Computed values

r2SCAN+D3(BJ) gives BiSb3O6 in Pc a mean electronic relative permittivity of 4.882 and a long-wavelength refractive index (mean over directions) of 2.209.
PBEsol gives LuSc3S4F4 in I4mm, no. 107 ((110)-plane biaxial strain: +0.75%) (remark: doubtful) a mean electronic relative permittivity of 8.095 and a long-wavelength refractive index (mean over directions) of 2.845.
In experiments on unstrained TiO2 (anatase, I41/amd), the refractive index is 2.5 (visible light, approximate average value). In experiments on unstrained TiO2 (rutile, P42/mnm), the electronic permittivity is 7.37 (weighted mean over directions). r2SCAN+D3(BJ) predicts that ramsdellite-type titanium(IV) oxide ((100)-plane biaxial strain: +1.2%) has a mean electronic relative permittivity of 5.714 and a long-wavelength refractive index (mean over directions) of 2.390.
r²SCAN gives CaPtSe6 in P-1 (on the lattice of BaPtSe6) (remark: doubtful) a mean electronic relative permittivity of 7.194 and a long-wavelength refractive index (mean over directions) of 2.682.
PBEsol gives ZnGa2GeN4 in Pm, no. 6 (with the lattice vectors of ZnAl2GeN4) (remark: doubtful) a mean electronic relative permittivity of 6.002 and a long-wavelength refractive index (mean over directions) of 2.450.
PBEsol predicts that Ga2AlNP2 in I-4m2, no. 119 (remark: doubtful) has a mean electronic relative permittivity of 10.08, a mean lattice thermal conductivity at 300 K of 23.67 W/(m K), a lattice thermal conductivity across the c axis at 300 K of 26.21 W/(m K), a mean lattice thermal conductivity at 300 K with a single isotope of each element of 24.11 W/(m K) and a long-wavelength refractive index (mean over directions) of 3.176.
As measured, unstrained SrTiO3 (cubic, Pm-3m) has a refractive index of 2.409 (at 589 nm, synthetic). As measured, unstrained SrTiO3 (perovskite, Pm-3m) has an electronic permittivity of 5.2. r2SCAN+D3(BJ) predicts that tetragonal strontium titanium trioxide in I4/mcm, no. 140 (+2% [100] uniaxial strain, lateral dimensions fixed) has a mean electronic relative permittivity of 5.676 and a long-wavelength refractive index (mean over directions) of 2.382.
PBEsol gives ordered Cd0.5Hg0.25Zn0.25S in Cm, no. 8 (remark: doubtful) a mean electronic relative permittivity of 7.417 and a long-wavelength refractive index (mean over directions) of 2.723.
PBEsol predicts that La3LuS4F4 in Imm2, no. 44 has a mean electronic relative permittivity of 5.930 and a long-wavelength refractive index (mean over directions) of 2.435.
PBEsol predicts that CsLiSe in P4/nmm, no. 129 has a mean electronic relative permittivity of 4.597, a long-wavelength refractive index (mean over directions) of 2.144 and a birefringence (extraordinary less ordinary index) of -0.074.
PBEsol predicts that LuIn3O4F4 in P1 has a mean electronic relative permittivity of 3.766 and a long-wavelength refractive index (mean over directions) of 1.941.
PBEsol gives LaHgO6I in P312, no. 149 a mean electronic relative permittivity of 4.472, a long-wavelength refractive index (mean over directions) of 2.115 and a birefringence (extraordinary less ordinary index) of -0.148.